DFT (PBEsol) predicts that Ag replacing In in Pt5InP (P4/mmm, no. 123) (substitution level 1/4) has a substitution energy E_sub of 1.6 eV. DFT (PBEsol) gives CsKAgBiI4Br2 (I-4m2, no. 119) a mass density of 4.846 g/cm³, a ⟨d_NN⟩ of 3.089 Å, a lattice parameter along the a axis of 8.418 Å, a c of 11.18 Å, a mean Br–neighbor distance (2 nearest neighbors) of 2.795 Å and a mean I–neighbor distance (2 nearest neighbors) of 2.976 Å. MACE-MPA-0 (machine-learned potential) gives ordered Ta0.5Nb0.5N (P-6m2, no. 187) an atomic volume of 11 Å3/atom. DFT (PBEsol) predicts that Cu2InGaO4 (P-3m1) (remark: doubtful) has a hole effective mass (harmonic mean over directions) of 2.904 mₑ. PBE+D3 gives a neutral Cl monovacancy (next to 6 K) in ordered Cs0.25K0.75Cl (Pm-3m, no. 221) (calculated in a cell of 32 atoms) a calculated width of the largest electronic gap close to E_F of 3.690 eV and a calculated HOMO-LUMO gap of 0.160 eV. DFT (PBE) predicts that a neutral Ga monovacancy (site 3 of 3) in ordered In0.25Ga0.75N (Pm, no. 6) (calculated in a cell of 32 atoms) has a net spin magnetic moment per cell of 3 Bohr magnetons and a largest on-site spin moment of 0.461 Bohr magnetons. AM05 gives a (010) slab of PbSi2Ge3 (Imm2, no. 44) (12.2-Å-thick slab) (remark: doubtful: it includes the strain energy of another functional's geometry) a surface formation energy of 1.0 J m⁻². WC predicts that a (100) slab of KNi2Se2 (I4/mmm, no. 139) (3.9-Å-thick slab) has a N(E) within ~0.2 eV of E_F of 0.882 states/eV per atom. vdW-DF-cx predicts that a 2D form of rhombohedral indium monoselenide (2 ML) has an ionization potential (IP) of 5.6 eV. DFT (PBE) gives the (110) surface of zinc-blende TiC (F-43m) (6.7 Å film) a surface formation energy of 1.9 J m⁻². In experiments on TiC (Fm-3m), the mean surface energy is 1.19 J/m² (polycrystal). PET-MAD-S 1.6 (machine-learned potential) predicts that ordered Ge1.5Si1.5N4 (C2, no. 5) has an atomic volume of 10 Å3/atom. DFT (PBEsol) predicts that a 2D form of tungsten ditelluride has an electron affinity of 3.6 eV.